Computed values

HSE06 run on MoGd₂O₂ (I4/mmm) finished: magnetic moment per atom = 3.6 Bohr magnetons per atom
PET-OMat-S (machine-learned potential) run on Mg4LaAl3 (P4/mmm) finished: G_Hill = 30.40 GPa, E_Hill = 75.04 GPa, single-crystal elastic constant C11 = 82.08 GPa, single-crystal elastic constant C12 = 27.80 GPa, single-crystal elastic constant C13 = 30.90 GPa, single-crystal elastic constant C33 = 80.28 GPa